Calculated properties

rVV10 gives a 2D sheet of MnSeF (P3m1, no. 156) (2 layers) a net spin moment of 1.3 μB/atom. HSE06 predicts that the (010) surface plane of intermetallic W2Mo2Co (Cm, no. 8) (6.3 Å film) has a net spin moment of 0.3 μB/atom. HSE06 gives the (110) surface plane of intermetallic FeCo2Ni (P4mm, no. 99) (7.0 Å film) a net spin moment of 1.9 μB/atom. r2SCAN predicts that the (001) surface plane of intermetallic Pt5Ni7 (C2/m, no. 12) (16.4 Å film) has a net spin moment of 0.7 μB/atom. r2SCAN+rVV10 predicts that intermetallic Co2AgNi6Cu6 (Fmm2, no. 42) has a net spin moment of 0.5 μB/atom. r2SCAN gives the (110) surface plane of intermetallic FeZn2 (I4/mmm, no. 139) (9.1 Å film) a net spin moment of 0.9 μB/atom. PBEsol+SOC predicts that the (100) surface of RbMoPO5Cl (P4/nmm) (6.5 Å film) has a net spin moment of 0.1 μB/atom. HISS gives intermetallic Co8Ga (I4/mmm, no. 139) a net spin moment of 1.5 μB/atom.